Compound & System & Method & Remark & log10(k/s⁻¹) for barrier crossing from the adsorbed state at 25 °C & log10(k/s⁻¹) for barrier crossing from the adsorbed state at 250 °C & log10(k/s⁻¹) for barrier crossing from the adsorbed state at 600 °C \\
\hline
a-SiO$_{2}$ (4.1 F/nm²) & etch step (*O)SiF3 + HF(g) + H2O(g) → *OH + H2O(g) + SiF4(g) (HF breaking the last Si-O back bond, with H2O as the proton's relay; once the site has reacted with 1 HF), Si site, reactant r(Si-F) = 1.56, 1.57, 1.57 Å and r(Si-O) = 1.61 Å, rupture of the 1.61 Å bond, A$_{cell}$ = 1.45 nm² & transition-state theory on rev-vdW-DF2//r2SCAN+rVV10 & r2SCAN+rVV10 missed its lab check on barriers; one patch of a glass that a learned potential made; one site of one small amorphous model; the products lie above the transition state; the saddle may be that of another motion; the surface is metastable, as it has a lower form & 3.4 & 6.8 & 8.5 \\